Compound; Space group; Case; Method; Remark; Result
In2 Mn2 Nb3 Ta1; I4/mmm, No. 139; -; r²SCAN; -; volume 17.0 Å³/atom
Al6 As1 P5; C2, No. 5; -; HSE; -; bulk modulus 88 GPa
Ag6 Co3 Ni5 Ru2; P1, No. 1; -; PET-OMat-S (machine-learned potential); -; "shear modulus (Hill average) 49.34 GPa; Young's modulus (Hill average) 132.4 GPa; highest zone-centre vibration of the computed cell 264.7 cm⁻¹; energy of mixing from RuCo4Ag3 and RuNi4Ag3 in the Cm structure 0.780 meV/atom; Poisson's ratio (Hill average) 0.341; longitudinal speed of sound in a polycrystal 4.547 km/s"
Cs1 Fe2 Se3; Cmcm, No. 63; (110) facet, thickness t = 14.8 Å; GGA-PBEsol; -; work function 3.30 eV
Pd8 Pt1 Sn2; Immm, No. 71; (001) facet, thickness t = 17.8 Å; HSE; doubtful: it includes the strain energy of another functional's geometry; surface energy 1.41 J/m2
Ba3 Mn1 O9 Ti2; P-3m1, No. 164; neutral barium vacancy defect (site 2 of 2), 30-atom simulation cell; r²SCAN; -; "net spin moment of the cell 4.003 μB; largest spin moment on one atom 2.502 μB"
Mn1 Se6 Sr2 Ti1; P-3m1, No. 164; -; PET-OMat-S (machine-learned potential); -; volume 24.6 Å³/atom
Heusler FeCo2Ge; -; tin substituting for cobalt, 1/16 substitution; r²SCAN; -; "lattice constant a 5.788 Å; mean distance from the doped site to its 8 nearest neighbours 2.652 Å; change in volume per atom 4.491 %"
La1 S1 Se1 Y1; R3m, No. 160; (11-20) facet, thickness t = 8.0 Å; r²SCAN+SOC; doubtful: it includes the strain energy of another functional's geometry; surface energy 1.06 J/m2
Cl2 Cs2 I2 Sn1; I4/mmm, No. 139; -; SevenNet-l3i5 (machine-learned potential); -; "shear modulus (Hill average) 3.84 GPa; Young's modulus (Hill average) 10.41 GPa; elastic constant C11 29.26 GPa; elastic constant C12 8.13 GPa; elastic constant C13 4.54 GPa; elastic constant C33 19.11 GPa"
AlB2-type yttrium diboride; -; gadolinium substituting for yttrium, 1/18 substitution; HSEsol; -; "density of states within about 0.4 eV of the Fermi level 0.250 states/eV per atom; spin polarisation near the Fermi level 0.00 %; net spin moment of the cell 7.412 μB; largest spin moment on one atom 7.077 μB"
Li1 O6 Ru1 Sc2; P21/c, No. 14; neutral ruthenium vacancy defect, 40-atom host supercell, chemical potentials taken from the elemental phases; r²SCAN; not the ground state; formation energy 8.75 eV